crystal	space group	case	method	remark	calculated energy gap [eV]
monoclinic Al2Co3Pt	Cm, no. 8	-	HISS	-	0.00
rhombohedral Ba2Pd3	R-3m, no. 166	-	DFT-PBEsol	-	0.00
monoclinic Li2Se3Sn2	C2/m, no. 12	-	hybrid DFT (HSE06)	-	0.31
rhombohedral AlInN5Y3	R3m, no. 160	-	revTPSS	-	0.98
tetragonal AlNi4Sc2Si3	P-4m2, no. 115	-	MS-PBEl	-	0.00
AgAuGa2Se4	Aem2	-	DFT-PBEsol	-	0.00
tetragonal Ag4NiSc5	P4/mmm, no. 123	-	hybrid DFT (HSE06)	-	0.00
triclinic Ge3N4O2Si	P1, no. 1	+1.5% isotropic strain within the (001) plane	evGW@r2SCAN	-	6.05
Ga2TeSe4	I4/m	-	CAM-B3LYP	-	4.84
monoclinic CrP4V3	Pm, no. 6	-	DFT (r2SCAN)	-	0.00
tetragonal RhTa4	I4/m, no. 87	-	hybrid DFT (HSE06)	-	0.00
rhombohedral CuO3Ru	R-3, no. 148	-	hybrid DFT (HSE06)	doubtful: a missing or small moment may come from starting with too little spin, or none	0.00